Crystal, System, Method, Remark, ²⁹Si a_iso [MHz], ²⁹Si dipolar hyperfine coupling T (A∥ = a_iso + 2T) [MHz]
diamond cubic silicon, "manganese in an interstitial position (Mn_i), charge +2, spin 5/2, about Td symmetry, nucleus: Si with 4 Si at 2.36 to 2.43 Å and 1 Mn at 2.77 Å, 2.77 Å from the atom with the most spin, mean of 6 alike", PBEsol on HSE06 geometries, the isotropic part lacks core polarization, -2.41, -1.26